We ran PET-OMAD-S (machine-learned potential) on Ta4CdC3 (P6_3/mmc) and found that its formation energy per atom is -0.56 eV per atom.
When La3Ru2Ga3 (C2/m) is calculated with r²SCAN+D3(BJ), the formation energy per atom is -0.56 eV per atom.
We ran WC on Mn2TiS4 (Cm) (remark: doubtful: it includes the strain energy of another functional's geometry) and found that its formation energy per atom is -0.93 eV per atom.
When Mn2FePtCo2 (P4mm) is calculated with mBEEF (remark: doubtful: it includes the strain energy of another functional's geometry), the formation energy per atom is -0.30 eV per atom.
We ran SCAN on Ti2Co2In (P4/mbm) (remark: doubtful: it includes the strain energy of another functional's geometry) and found that its formation energy per atom is -0.34 eV per atom.
We ran vdW-DF-cx on PdNi8CuSn2 (P3m1) (remark: doubtful: it includes the strain energy of another functional's geometry) and found that its formation energy per atom is 0.01 eV per atom.
When TiZr6Bi (P-3) is calculated with hybrid DFT (HSE06) (remark: doubtful: it includes the strain energy of another functional's geometry), the formation energy per atom is -0.10 eV per atom.
When TlAgMnSnBr6 (R3) is calculated with DFT (LDA), the formation energy per atom is -0.79 eV per atom.